CsCuTe (space group R-3) | DFT-r2SCAN | formation energy -0.70 eV/atom
Mg2CdS3 (space group I4/mmm), (110) facet | DFT-r2SCAN | ionization potential 5.39 eV
Re2B2C (space group P63/mmc) | DFT-r2SCAN | shear modulus 284 GPa | Young's modulus 685 GPa
PtSbAs (space group P2_13), (100) facet, slab: large | DFT-r2SCAN | adsorption energy of H by r2SCAN -0.10 eV | adsorption energy of CO by r2SCAN -0.92 eV | adsorption energy of H less that of CO by r2SCAN 0.82 eV
Ni3SnAs (space group Pnma) | DFT-r2SCAN | shear modulus 47 GPa | Young's modulus 128 GPa
RbTlScInO4 (space group P2/m) | DFT-HSE06 | magnetic moment 0.00 μB/atom
HgCd3In8Se16 (space group P-4m2) | DFT-r2SCAN | electronic permittivity by r2SCAN 8.54
ScTi3Pt3AuGe4 (space group Pmm2) | DFT-PBEsol | formation energy -0.83 eV/atom
CdB2O4 (space group P6_3) | DFT-HSE06 | calculated band gap 5.34 eV
CsBa3Sc12Ge4N9 (space group P4/nmm) | DFT-r2SCAN (remark: the magnetic order is undecided) | largest atomic moment 0.06 μB | magnetisation 0.01 T | size of the spin polarisation at Fermi level 29 %
BeB2ON2 (space group Cmc2_1) | DFT-r2SCAN | shear modulus 281 GPa | Young's modulus 649 GPa
IrTaO5 (space group Cc) | DFT-r2SCAN | calculated band gap 0.00 eV
W2NiPt3 (space group Pmmn), neutral Ni vacancy | DFT-r2SCAN | change of the net moment by a vacancy 0.00 μB
Ti2TaAuC2 (space group P63/mmc) | DFT-r2SCAN | formation energy -0.81 eV/atom
W7Tc5Zn2Si22H (space group Cm), no spin | DFT-r2SCAN | volume 12.9 Å³/atom
Sr6Fe4O13 (space group Cmmm) | r²SCAN+U | density 5.23 g/cm³ | energy above competing phases 2 meV/atom
BeB2C2 (space group P-42_1m) | DFT-r2SCAN | formation energy 0.06 eV/atom
Nb7TcB8O32 (space group I-42m) | r²SCANh | volume 8.8 Å³/atom
CsIr2P2 (space group I4/mmm), (001) facet, another cut | r²SCAN+rVV10 | surface energy 0.76 J/m2
AlP2O6NH3F (space group P3) | DFT-r2SCAN | magnetic moment 0.00 μB/atom
Mg4As2O (space group I4/mmm) | HSE06 with spin-orbit coupling | share of Rashba's pattern in the conduction edge's spins in HSE06 0.00 % | valley splitting of the valence edge in HSE06 0.000 meV | excess of the least direct gap over the band gap with spin-orbit coupling in HSE06 0.35 eV
ScTa2N2 (space group R-3m) | DFT-r2SCAN | volume 12.4 Å³/atom
Mn2Ni3Sn2 (space group P-4m2) | DFT-r2SCAN | formation energy -0.23 eV/atom
K2CuNbO3Te (space group P4/nmm) | DFT-r2SCAN | bulk modulus 60 GPa
La2YScO6 (space group P21/c), (21-1) surface | DFT-r2SCAN | surface energy 1.10 J/m2
AgBi2Te4 (space group C2/m), (401) facet | r²SCAN+rVV10 | surface energy 0.33 J/m2
Tl4CaU3O12 (space group Im-3m) | DFT-r2SCAN | formation energy -2.63 eV/atom
CsSc3O5 (space group P-6m2) | r²SCAN+rVV10 | shear modulus 56 GPa | Young's modulus 148 GPa
UZr3C4 (space group I4/mmm), (100) facet | DFT-r2SCAN | adsorption energy of whole NH3 in r2SCAN -0.88 eV
Ta5Nb3C4 (space group P2_1/m) | DFT-r2SCAN | volume 13.9 Å³/atom
Pd2GaGe (space group P2_1/m) | DFT-r2SCAN | formation energy -0.51 eV/atom
CuZn2GaTe4 (space group Pmn2_1), interstitial H | r²SCAN, against HSE06's band edges | defect's donor level, below the conduction-band bottom 1.02 eV | defect's acceptor level, above the valence-band top 0.73 eV | defect's deepest level, from the nearer band edge 0.73 eV | formation energy of interstitial H⁺ at the valence-band top 1.27 eV